Calculated properties

- o-hafnium oxide (Pca2₁), complex formed by Mg replacing Hf and an O monovacancy, charge -1, spin 1/2, on the O site with 3 Hf at a mean 2.10 Å, about C1 symmetry, nucleus: Hf with 6 O at 2.02 to 2.20 Å, with the most spin: DD-PBE0 on HSE06 geometries (remark: hardly checked against measurements for such a metal; the electron may be partly the host's own; the orbital term is left out, and may be large; the isotropic part lacks core polarization) isotropic hyperfine coupling constant of ¹⁷⁷Hf 166 MHz, ¹⁷⁷Hf dipolar HFC A_dip (A∥ = A_iso + 2A_dip) 9.86 MHz
- HZO (HfZrO₄) (Pc), Y replacing Zr, polar orthorhombic phase, Hf and Zr in alternate (001) planes, charge 0, spin 1/2, about C1 symmetry, nucleus: Hf with 7 O at 2.09 to 2.24 Å, 2.11 Å from the atom with the most spin: HSE06 (remark: a lower, rearranged state exists; the isotropic part lacks core polarization) isotropic hyperfine coupling constant of ¹⁷⁷Hf -18.9 MHz, ¹⁷⁷Hf dipolar HFC A_dip (A∥ = A_iso + 2A_dip) -0.63 MHz